Calculated properties

Compound & System & Theory & ⟨r(Mn–O_OH)⟩ [Å] & Mean Mn–O(water) bond distance [Å] & Average number of hydrogen bonds donated to outer-sphere water molecules & avg. no. of H-bonds accepted from outer H₂O \\
\hline
aqueous [Mn(OH)4(H2O)2]⁻ & octahedral, quintet & B3LYP-D4/C-PCM with 12 explicit outer waters & 1.921 & 2.450 & 6.5 & 9.5 \\